DFT results

compound	system	functional	remark	log₁₀(r(TiN(100))/r(Si₃N₄)), T = 150 °C	log₁₀(r(TiN(100))/r(Si₃N₄)), T = 250 °C	log₁₀(r(TiN(100))/r(Si₃N₄)), T = 350 °C
pristine TiN(100) compared to amorphous Si₃N₄ bearing NH₂ (4.3 nm⁻²) and NH (4.3 nm⁻²)	initial uptake of bis(cyclopentadienyl)ruthenium after the inhibitor 3-hexyne (100 Pa; a full layer wherever it stays), precursor at 10 Pa	transition-state theory on r2SCAN+rVV10 (no better than guessing on published processes)	this method missed its lab check on sticking probabilities; first steps on ideal surfaces, not a film's selectivity; one patch of a glass that a learned potential made; the slab has a lower form; this approach missed its lab check on selectivity; uptake on TiN(100) is rough	-4.3	-3.3	-2.6